β-phase Ga$_{2}$O$_{3}$ (C2/m) at a doping level of 1.6×10²¹ cm⁻³ (S substituting for 2.78% of the O atoms) (periodic array of neutral dopants, site beside 3 Ga (1 of them tetrahedral), at the undoped r2SCAN lattice, no spin-orbit coupling) was studied in HSE06 on r2SCAN geometries (remark: not checked against measurements; the valence band edge is ill-defined), where its calculated mean energy of the S p level in the gap (above the valence band edge) equals 0.55 eV, its calculated bottom of the S p level in the gap (above the valence band edge) equals 0.33 eV, its calculated top of the S p level in the gap (above the valence band edge) equals 0.67 eV, its electron filling of the sulfur p level in the bandgap equals 100 % and its share on S of the S p level in the gap equals 37 %.